Simulation summary

We ran transition-state theory on ωB97M-V//r2SCAN+rVV10 on the reaction O-H* + Hf(NEtMe)4 → O-Hf(NEtMe)3* + HNEtMe (Hf(NEtMe)4 = tetrakis(ethylmethylamido)hafnium) on amorphous HfO2 film surface with an areal OH density of 6.7/nm² (1.19 nm² periodic slab, gas held at 10 Pa) (remark: r2SCAN+rVV10 missed its lab check on sticking probabilities; an upper limit; crowded by its periodic images; includes a rearrangement of the surface; one patch of a glass that a learned potential made) and found that its Arrhenius activation energy E_a with the adsorbed state as initial state, T = 250 °C is 0.04 eV and its decadic logarithm of the rate coefficient in s⁻¹ for reaction out of the adsorbed state at 250 °C is 11.9.

When the reaction O-H* + Cu(dmap)2 → O-Cu(dmap)* + Hdmap (Cu(dmap)2 = bis(1-dimethylamino-2-propoxo)copper) at a full inhibitor layer of (dimethylamino)trimethylsilane (bound by SiMe3(NMe2) + H* → SiC3H9* + C2H7N; 2.8 per nm²) on amorphous SiO2 film surface with an areal OH density of 4.1/nm² (1.45 nm² periodic slab, gas held at 10 Pa) is calculated with transition-state theory on HSE06-D3(BJ)//r2SCAN+rVV10 (remark: not checked against measurements; one patch of a glass that a learned potential made; the slab has a lower form; with estimated vibrations), the log k_b (base 10, backward reaction, s⁻¹) at 250 °C is 8.0 and the log10 of the probability of reaction per gas-surface collision at 250 °C is -22.2.

When the reaction [C4H9S]* + Si(NCO)4 → NCO* + [C4H9S]Si(NCO)3 at a full inhibitor layer of butanethiol (bound by BuSH → C4H9S* + ½ H2; 5.9 per nm²) on bare Mo(110) (1.54 nm² cell, gas at 10 Pa) is calculated with transition-state theory on optB88-vdW//r2SCAN+rVV10 (remark: not checked against measurements; from a constrained structure, not a true saddle; its electronic state is in doubt; the top may be a constrained point on the way into the layer; with estimated vibrations), the Arrhenius activation energy E_a with the adsorbed state as initial state, T = 250 °C is 2.58 eV and the decadic logarithm of the rate coefficient in s⁻¹ for reaction out of the adsorbed state at 250 °C is -17.3.

When the reaction [C2H5O]* + Ru(chd)(CO)3 → [C2H5O]Ru(chd)(CO)2* + CO (Ru(chd)(CO)3 = tricarbonyl(1,3-cyclohexadiene)ruthenium) at a full inhibitor layer of ethanol (bound by EtOH → C2H5O* + ½ H2; 6.7 per nm²) on clean (100) surface of TiN (in-plane cell area 1.78 nm²) is calculated with rev-vdW-DF2//r2SCAN+rVV10 (remark: not checked against measurements; from a constrained structure, not a true saddle), the apparent barrier (transition state vs. separated reactants) is 5.56 eV.

When the reaction MoCl5 → MoCl4* + Cl* at a full inhibitor layer of (dimethylamino)trimethylsilane (bound by SiMe3(NMe2) → SiC3H9* + C2H6N*; 1.2 per nm²), less one molecule per cell, on W(110)-(2×1)-O (0.5 ML, threefold hollow sites) (in-plane cell area 1.70 nm²) is calculated with r2SCAN+rVV10 (remark: not checked against measurements; from a constrained structure, not a true saddle), the apparent barrier (transition state vs. separated reactants) is -3.27 eV and the activation energy from the adsorbed state is 0.48 eV.

When bis(cyclopentadienyl)dimethylhafnium adsorbed on a full inhibitor layer of 3-hexyne (bound by hexyne → C6H9* + ½ H2; 3.2 per nm²) on clean Ru(0001) surface (in-plane cell area 1.57 nm²) is calculated with optB88-vdW//r2SCAN+rVV10 (remark: not checked against measurements), the molecular adsorption energy (negative if bound) is -0.82 eV.

We ran HSE06-D3(BJ)//r2SCAN+rVV10 on the reaction C8H18O3P* + H* → C8H18 + HO3P* at a full inhibitor layer of octylphosphonic acid (bound by OctPO3H2 + NH2* → PC8H18O3* + NH3; 4.3 per nm²) on a-Si3N4 surface bearing 4.3 NH2 groups and 4.3 NH groups per nm² (in-plane cell area 1.16 nm²) (remark: r2SCAN+rVV10 missed its lab check on layers' densities and losses; its edge-sharing tetrahedra may be unusually reactive; one patch of a glass that a learned potential made; other bonds change too; the slab has a lower form) and found that its reaction energy before product desorption is 2.79 eV, its reaction energy ΔE, products fully separated is 3.36 eV and its desorption energy of the gaseous by-product is 0.57 eV.

When the reaction Hf(NMe2)4 → C8H23HfN4* + H* (by C-H scission; Hf(NMe2)4 = tetrakis(dimethylamido)hafnium) at a full inhibitor layer of butanethiol (bound by BuSH → C4H9S* + ½ H2; 5.9 per nm²) on clean Cu(100) surface (1.01 nm² periodic slab, gas held at 10 Pa) is calculated with transition-state theory on rev-vdW-DF2//r2SCAN+rVV10 (remark: not checked against measurements; a surface atom is drawn up, over an unknown barrier; from a constrained structure, not a true saddle; with estimated vibrations), the decadic logarithm of the rate coefficient in s⁻¹ for reaction out of the adsorbed state at 250 °C is -29.7.